DFT results

formula & symmetry & case & theory & remark & isotropic ¹⁷⁷Hf hyperfine coupling a [MHz] & axial ¹⁷⁷Hf hyperfine coupling b (A∥ = a + 2b) [MHz] \\
\hline
baddeleyite-type hafnia & - & substitutional Mg on the Hf site (Mg_{Hf}), charge -1, spin 1/2, about C1 symmetry, nucleus: Hf with 7 O at 2.03 to 2.22 Å, 2.16 Å from the atom with the most spin & PBEsol on HSE06 geometries & this charge is never the stable one; the isotropic part lacks core polarization & -15.1 & -0.52 \\
HfZrO4 & Pc & vacancy of O next to interstitial H, polar orthorhombic phase, Hf and Zr in alternate (001) planes, charge -2, spin 1/2, on the O site with 1 Hf and 2 Zr at a mean 2.11 Å, about C1 symmetry, nucleus: Hf with 7 O at 2.05 to 2.24 Å, 3.55 Å from the atom with the most spin & r²SCAN on HSE06 geometries & hardly checked against measurements for such a metal; the isotropic part lacks core polarization & 9.61 & 0.20 \\